DFT results

PET-OMAD-S (machine-learned potential) run on Be₁₂Zr (I4/mmm) finished: incompressibility = 119 GPa
DFT-PBEsol run on CoGaAl (F-43m) finished: D(E) averaged from about 0.2 eV below to about 0.2 eV above EF = 0.647 states/eV per atom, average vF = 5.615 10⁵ m/s, G_Hill = 48.06 GPa, E_VRH = 128.3 GPa, elastic tensor component C11 = 193.5 GPa, elastic tensor component C12 = 97.88 GPa
rVV10 run on Sn₄Ge₄Te₉S₃ (P1), -1.5% uniaxial deformation along [100] (remark: doubtful: the gap is so narrow that the bands may be inverted) finished: hole effective mass mh* harmonically averaged over directions = 0.670 mₑ
DFT-r2SCAN run on HfSnO₄ (Pmn2₁), at p = 20 GPa finished: me* = 0.45 mₑ
DFT-r2SCAN run on ZrNbCN (P4mm) finished: D(E) averaged from about 0.4 eV below to about 0.4 eV above EF = 0.367 states/eV per atom
rev-vdW-DF2 run on Sn₃Ge₂C₉ (R3m), at p = 1 GPa finished: ΔV/V0 = -0.899 %
SevenNet-0 (machine-learned potential) run on TiCuAl₂ (P4/mmm) finished: average volume per atom = 14.9 Å^3/atom
DFT-PBEsol run on Co₆TiSiGe₅ (P6mm), at p = 5 GPa finished: theoretical energy band gap = 0.00 eV